Simulation summary

amorphous GaZnO_x (Ga/Zn = 1/1), O atom (bonded to 2 Ga and 1 Zn; 3.17 Å from the defect) at an O vacancy holding two H (charge 0; as two H on metals; the missing O was bonded to 2 Ga and 1 Zn; nearest metals Ga at 1.8 Å, Zn at 2.0 Å, Zn at 3.0 Å, Zn at 3.1 Å and Ga at 3.2 Å) by LAK on r²SCAN geometries (remark: such values missed their lab check; a learned potential made the glass; includes a lasting rearrangement of the glass) -> ¹⁷O quadrupole coupling C_Q (eQV_zz/h) 4.35 MHz
amorphous multicomponent oxide with In, Ga and Zn cations in a mole ratio of 4:1:1, O atom (bonded to 3 In and 1 Ga at 1.87 to 2.33 Å), pristine, quenched model 6 by LAK on r²SCAN geometries (remark: such values missed their lab check; a learned potential made the glass) -> ¹⁷O quadrupole coupling C_Q (eQV_zz/h) 2.62 MHz
amorphous InZnO_x (In/Zn = 5/1), O atom (bonded to 3 In; to 4 In without the defect; 2.38 Å from the defect) at an O vacancy (charge +2; the missing O was bonded to 4 In; nearest metals In at 2.1 Å, In at 2.4 Å, In at 2.6 Å, In at 3.1 Å and In at 3.1 Å) by HSE06 on r²SCAN geometries (remark: such values missed their lab check; a learned potential made the glass) -> ¹⁷O quadrupole coupling C_Q (eQV_zz/h) 5.92 MHz
amorphous GaZnO_x (Ga/Zn = 5/1), O atom (bonded to 2 Ga and 1 Zn; 2.87 Å from the defect) at interstitial H (charge -1; as a hydroxyl; nearest metals Zn at 2.5 Å, Ga at 2.5 Å, Zn at 2.6 Å, Ga at 2.8 Å and Ga at 3.0 Å) by r²SCAN (remark: such values missed their lab check; a learned potential made the glass; metals trap two of the electrons) -> ¹⁷O quadrupole coupling C_Q (eQV_zz/h) 5.57 MHz, electric-field-gradient (EFG) asymmetry η 0.67
amorphous In-Ga oxide (In:Ga = 1:5), O atom (bonded to 3 Ga; 3.16 Å from the defect) at an O vacancy (charge 0; the missing O was bonded to 1 In and 2 Ga; nearest metals Ga at 1.4 Å, In at 2.0 Å, Ga at 2.7 Å, Ga at 2.9 Å and Ga at 3.3 Å) by LAK on r²SCAN geometries (remark: such values missed their lab check; a learned potential made the glass) -> ¹⁷O quadrupole coupling C_Q (eQV_zz/h) 3.76 MHz
amorphous InZnO_x (In/Zn = 1/1), O atom (bonded to 2 In and 2 Zn; 3.75 Å from the defect) at an O vacancy with one H 2.2 Å away (charge -1; as H on metal; the missing O was bonded to 2 In and 1 Zn; the metals nearest to the vacant site are Zn at 1.7 Å, In at 1.7 Å, In at 1.9 Å, Zn at 3.1 Å and Zn at 3.5 Å) by HSE06 on r²SCAN geometries (remark: such values missed their lab check; a learned potential made the glass; it may ionize in a larger cell; metals trap two of the electrons, and in HSE06 such forms are almost never as stable as charge +1) -> ¹⁷O quadrupole coupling C_Q (eQV_zz/h) -2.47 MHz
amorphous GaZnO_x (Ga/Zn = 1/2), O atom (bonded to 1 Ga and 3 Zn; 3.66 Å from the defect) at interstitial H (charge +1; as a hydroxyl; nearest metals Ga at 2.5 Å, Zn at 2.6 Å, Zn at 2.7 Å, Ga at 2.8 Å and Zn at 3.0 Å) by HSE06 on r²SCAN geometries (remark: such values missed their lab check; a learned potential made the glass; includes a lasting rearrangement of the glass) -> ¹⁷O quadrupole coupling C_Q (eQV_zz/h) 5.09 MHz
amorphous In-Ga-Zn oxide (In:Ga:Zn = 1:3:6), O atom (bonded to 2 In and 2 Zn at 2.03 to 2.16 Å), defect-free, quenched sample 6 by r²SCAN with semicore states (remark: such values missed their lab check; a learned potential made the glass; the sign means little, as η is near 1) -> ¹⁷O quadrupole coupling C_Q (eQV_zz/h) 3.15 MHz
amorphous InGaZnO4 (cooled at 3 K/ps), O atom (bonded to 1 In, 1 Ga and 2 Zn; 3.61 Å from the defect) at an O vacancy holding one H (charge -1; as H on metal; the missing O was bonded to 3 Ga; nearest metals Ga at 1.7 Å, Ga at 2.0 Å, Ga at 2.2 Å, Ga at 3.0 Å and Zn at 3.3 Å) by HSE06 on r²SCAN geometries (remark: such values missed their lab check; a learned potential made the glass; metals trap two of the electrons, and in HSE06 such forms are almost never as stable as charge +1) -> ¹⁷O quadrupole coupling C_Q (eQV_zz/h) -2.61 MHz
amorphous InGaO_x (In/Ga = 3/1), O atom (bonded to 3 In and 1 Ga; 3.99 Å from the defect) at interstitial H (charge +1; as a hydroxyl; nearest metals Ga at 2.4 Å, In at 2.6 Å, In at 2.7 Å, In at 3.4 Å and In at 3.6 Å) by HSE06 on r²SCAN geometries (remark: such values missed their lab check; a learned potential made the glass) -> ¹⁷O quadrupole coupling C_Q (eQV_zz/h) 2.30 MHz
amorphous InZnO_x (In/Zn = 2/1), O atom (bonded to 2 In and 1 Zn at 1.98 to 2.24 Å), pristine, quenched model 3 by r²SCAN with semicore states (remark: such values missed their lab check; a learned potential made the glass) -> ¹⁷O quadrupole coupling C_Q (eQV_zz/h) 2.92 MHz
amorphous InGaO_x (In/Ga = 1/1), O atom (bonded to 3 In at 2.04 to 2.16 Å), pristine, quenched model 6 by r²SCAN with semicore states (remark: such values missed their lab check; a learned potential made the glass) -> ¹⁷O quadrupole coupling C_Q (eQV_zz/h) 5.18 MHz
amorphous multicomponent oxide with In, Ga and Zn cations in a mole ratio of 3:2:1, O atom (bonded to 1 In, 1 Ga and 2 Zn; to 1 Ga and 2 Zn without the defect; 3.30 Å from the defect) at interstitial H (charge -1; as a hydroxyl; nearest metals Ga at 2.4 Å, Ga at 2.5 Å, Zn at 2.5 Å, In at 2.7 Å and In at 2.7 Å) by LAK on r²SCAN geometries (remark: such values missed their lab check; a learned potential made the glass; it may ionize in a larger cell; metals trap two of the electrons, and in HSE06 such forms are almost never as stable as charge +1) -> ¹⁷O quadrupole coupling C_Q (eQV_zz/h) 2.55 MHz
amorphous In-Zn oxide (In:Zn = 1:5), O atom (bonded to 4 Zn; 2.60 Å from the defect) at interstitial H (charge -1; as H on metal; nearest metals Zn at 1.7 Å, Zn at 1.7 Å, Zn at 1.7 Å, Zn at 3.3 Å and Zn at 3.4 Å) by r²SCAN (remark: such values missed their lab check; a learned potential made the glass; usually not the lowest form at this charge) -> ¹⁷O quadrupole coupling C_Q (eQV_zz/h) 2.67 MHz, electric-field-gradient (EFG) asymmetry η 0.59
amorphous In2O3, O atom (bonded to 4 In at 2.06 to 2.31 Å), defect-free, quenched sample 6 by LAK on r²SCAN geometries (remark: such values missed their lab check; a learned potential made the glass) -> ¹⁷O quadrupole coupling C_Q (eQV_zz/h) 3.18 MHz
amorphous InGaO_x (In/Ga = 2/1), O atom (bonded to 2 In and 2 Ga; 3.95 Å from the defect) at an O vacancy (charge 0; the missing O was bonded to 3 In; nearest metals In at 1.7 Å, In at 2.0 Å, In at 2.2 Å, In at 3.2 Å and In at 3.3 Å) by HSE06 on r²SCAN geometries (remark: such values missed their lab check; a learned potential made the glass; the sign means little, as η is near 1) -> ¹⁷O quadrupole coupling C_Q (eQV_zz/h) 2.63 MHz
amorphous In-Ga-Zn oxide (In:Ga:Zn = 2:3:1), O atom (bonded to 2 Ga and 1 Zn; 1.89 Å from the defect) at interstitial H (charge +1; as a hydroxyl; nearest metals Ga at 2.4 Å, In at 2.5 Å, Ga at 2.5 Å, Ga at 2.8 Å and Ga at 3.0 Å) by LAK on r²SCAN geometries (remark: such values missed their lab check; a learned potential made the glass; includes a lasting rearrangement of the glass) -> ¹⁷O quadrupole coupling C_Q (eQV_zz/h) 3.86 MHz
amorphous In-Ga-Zn oxide (In:Ga:Zn = 1:4:1), O atom (bonded to 2 Ga and 1 Zn at 1.86 to 1.92 Å), defect-free, quenched sample 6 by r²SCAN with semicore states (remark: such values missed their lab check; a learned potential made the glass) -> ¹⁷O quadrupole coupling C_Q (eQV_zz/h) 4.46 MHz
amorphous multicomponent oxide with In, Ga and Zn cations in a mole ratio of 10:1:1, O atom (bonded to 3 In and 1 Zn; 3.50 Å from the defect) at interstitial H (charge -1; as a hydroxyl; nearest metals Ga at 2.5 Å, In at 2.7 Å, In at 2.9 Å, In at 2.9 Å and In at 2.9 Å) by r²SCAN (remark: such values missed their lab check; a learned potential made the glass; metals trap two of the electrons, and in HSE06 such forms are almost never as stable as charge +1) -> ¹⁷O quadrupole coupling C_Q (eQV_zz/h) 1.97 MHz, electric-field-gradient (EFG) asymmetry η 0.58
amorphous multicomponent oxide with In, Ga and Zn cations in a mole ratio of 2:1:2, O atom (bonded to 3 In at 2.06 to 2.10 Å), pristine, quenched model 7 by r²SCAN with semicore states (remark: such values missed their lab check; a learned potential made the glass) -> ¹⁷O quadrupole coupling C_Q (eQV_zz/h) 4.72 MHz
amorphous InGaO_x (In/Ga = 1/2), O atom (of a hydroxyl; neighbours Ga at 1.96 Å (which has 5 O), In at 2.17 Å (4 O); H at 0.978 Å; 0.98 Å from the defect) at interstitial H (charge -1; as a hydroxyl; nearest metals Ga at 2.4 Å, In at 2.8 Å, Ga at 2.9 Å, Ga at 3.1 Å and Ga at 3.4 Å) by r²SCAN (remark: such values missed their lab check; a learned potential made the glass; metals trap two of the electrons, and in HSE06 such forms are almost never as stable as charge +1; the sign means little, as η is near 1) -> ¹⁷O quadrupole coupling C_Q (eQV_zz/h) 6.08 MHz, electric-field-gradient (EFG) asymmetry η 0.95
amorphous In-Ga-Zn oxide (In:Ga:Zn = 1:2:1), O atom (bonded to 2 In and 1 Zn; 1.73 Å from the defect) at interstitial H (charge +1; as a hydroxyl; nearest metals Zn at 2.2 Å, Zn at 2.6 Å, Ga at 2.7 Å, Ga at 2.8 Å and In at 2.9 Å) by HSE06 on r²SCAN geometries (remark: such values missed their lab check; a learned potential made the glass) -> ¹⁷O quadrupole coupling C_Q (eQV_zz/h) 5.11 MHz
amorphous InZnO_x (In/Zn = 1/2), O atom (bonded to 4 Zn; 3.41 Å from the defect) at an O vacancy (charge 0; the missing O was bonded to 2 In and 2 Zn; nearest metals Zn at 1.7 Å, In at 2.1 Å, In at 2.1 Å, Zn at 2.7 Å and Zn at 3.3 Å) by HSE06 on r²SCAN geometries (remark: such values missed their lab check; a learned potential made the glass; it may ionize in a larger cell; the sign means little, as η is near 1) -> ¹⁷O quadrupole coupling C_Q (eQV_zz/h) -3.29 MHz
amorphous InZnO_x (In/Zn = 1/3), O atom (bonded to 3 In and 1 Zn; 3.01 Å from the defect) at an O vacancy (charge 0; the missing O was bonded to 2 In and 1 Zn; nearest metals In at 2.0 Å, In at 2.1 Å, Zn at 2.6 Å, Zn at 2.8 Å and Zn at 3.4 Å) by r²SCAN (remark: such values missed their lab check; a learned potential made the glass; it may ionize in a larger cell) -> ¹⁷O quadrupole coupling C_Q (eQV_zz/h) -1.87 MHz, electric-field-gradient (EFG) asymmetry η 0.46